At the MACE-MPA-0 (machine-learned potential) level, G-phase MnAl₁₂ ((001) biaxial strain, ε = -0.75%) shows an energy relative to the unstrained cell of 0.759 meV/atom and a mean in-plane stress, positive in tension of -1.052 GPa. At the MACE-MPA-0 (machine-learned potential) level, Hf5Ga2C3 in R-3m (-1.6% biaxial strain in the (10-10) plane) shows an energy relative to the unstrained cell of 7.316 meV/atom and a mean in-plane stress, positive in tension of -4.847 GPa. According to SevenNet-0 (machine-learned potential), D022 VPt₃ ((001) biaxial strain, ε = +1.2%) has an energy relative to the unstrained cell of 2.663 meV/atom and a mean in-plane stress, positive in tension of 2.305 GPa. According to SevenNet-l3i5 (machine-learned potential), Fe3Ir2PdNi6 in Pmm2 (+1.2% biaxial strain in the (001) plane) has an energy relative to the unstrained cell of 2.398 meV/atom and a mean in-plane stress, positive in tension of 2.578 GPa. According to PET-OMAD-S (machine-learned potential), Ga₂Al₂PAs₃ in P3m1 (+2% uniaxial deformation along [0001]) has an energy relative to the unstrained cell of 3.647 meV/atom and a uniaxial stress, positive in tension of 2.612 GPa. According to PET-OMat-S (machine-learned potential), Ga₂AlN₃ (gallium aluminum nitride) in P3m1 (+2% (0001) biaxial strain, out-of-plane dimension fixed) has an energy relative to the unstrained cell of 12.29 meV/atom and a mean in-plane stress, positive in tension of 8.340 GPa. According to Stillinger-Weber (force field), Hg₃ZnS₂Se₂ in Cmm2 (-3% uniaxial deformation along [100]) has an energy relative to the unstrained cell of 4.054 meV/atom and a uniaxial stress, positive in tension of -1.511 GPa. At the EAM (force field) level, intermetallic MoPt₅Cu₄ in P4/mmm ((001) biaxial strain, ε = -1%) shows an energy relative to the unstrained cell of 1.069 meV/atom and a mean in-plane stress, positive in tension of -1.301 GPa. According to EAM (force field), intermetallic TiCo₅ in F4̄3m ((001) biaxial strain, ε = +0.75%) has an energy relative to the unstrained cell of 0.896 meV/atom and a mean in-plane stress, positive in tension of 1.531 GPa. According to PET-OMat-S (machine-learned potential), intermetallic Mn₂Fe₃Co₂Pt in C2/m (+2.4% uniaxial deformation along [001]) has an energy relative to the unstrained cell of 2.293 meV/atom and a uniaxial stress, positive in tension of 2.412 GPa. According to PET-OMAD-S (machine-learned potential), L12 Pd3Sn in Pm-3m (+3% biaxial strain in the (111) plane, other dimensions held) has an energy relative to the unstrained cell of 29.55 meV/atom and a mean in-plane stress, positive in tension of 9.201 GPa. According to PBEsol+D3(BJ), Ga₈Se₅S₃ in P3m1 ((0001) biaxial strain, ε = -1%) has an energy relative to the unstrained cell of 2.018 meV/atom and a mean in-plane stress, positive in tension of -1.344 GPa. According to DFT-r2SCAN, Gd2S3-type yttria (-3% [010] uniaxial strain, lateral dimensions fixed) has an energy relative to the unstrained cell of 14.11 meV/atom and a uniaxial stress, positive in tension of -11.66 GPa. At the DFT-PBEsol level, Pb₅STe₂Se₂ in Imm2 (+1.5% [010] uniaxial strain, lateral dimensions fixed) shows an energy relative to the unstrained cell of 2.453 meV/atom and a uniaxial stress, positive in tension of 1.738 GPa. At the PET-OMAD-S (machine-learned potential) level, intermetallic BaIr₂Ga₅ in Immm ([001], [100] shear strain component = +1.5%) shows an energy relative to the unstrained cell of 0.351 meV/atom and a shear stress of 0.368 GPa. According to MACE-MPA-0 (machine-learned potential), intermetallic Ir₃CuAl₃ in R3m (-3.6% (101̄0) biaxial strain, out-of-plane dimension fixed) has an energy relative to the unstrained cell of 59.33 meV/atom and a mean in-plane stress, positive in tension of -21.19 GPa.